Calculated properties

| crystal | space group | system | method | remark | result |
|---|---|---|---|---|---|
| PbSrSe2 | P4/mmm | antimony substituting for lead (Sb_Pb), site fraction 1/8 | r2SCAN | - | theoretical widest band gap in the vicinity of the Fermi level 1.085 eV; theoretical ε(lowest unoccupied) − ε(highest occupied) 0.000 eV |
| SnAu2Lu2 | P42/mnm | - | HISS | - | density of states N(E) averaged over approximately EF ± 0.4 eV 0.279 states/eV per atom |
| Mo8Cr | I4/mmm | - | PBEsol | without LO-TO splitting | highest Γ-point phonon frequency 265 cm-1 |
| In4GaAs4Sb | Cm | - | LDA | doubtful: it includes the strain energy of another functional's geometry | formation enthalpy -0.20 eV per atom |
| (10-10)-oriented Ag6Y2Ca surface | P6/mmm | 21.0 Å thick film | PBEsol | - | workfunction 3.85 eV |
| InMo3S3 | P63/m | neutral sulfur vacancy (V_S), 28 atoms/cell | r2SCAN | - | theoretical ε(lowest unoccupied) − ε(highest occupied) 0.028 eV |
| TeO3 | R-3c | B substituting for Te, 1 in 8 | r2SCAN+D3(BJ)-ATM | - | net μ_spin per cell 1 μB; largest single-site spin moment (m_max) 0.368 μB |
| WMo2Ge6 | Immm | (010) surface, 4.1 Å film | optB88-vdW | - | density of states N(E) averaged over approximately EF ± 0.2 eV 1.243 states/eV per atom |